| compound | space group | method | volume [Å3/atom] |
|---|---|---|---|
| Zn(OH)2·H2O | Pna2_1 | r2SCAN+rVV10 | 8.1 |
| AlCsSn2Te6 | P1 | HSEsol | 37.7 |
| ordered CsIn0.5Ga0.5Br3 | Fm-3m | rev-vdW-DF2 | 35.5 |
| Ca4P2Te | C2/m | hybrid DFT (HSE06) | 33.6 |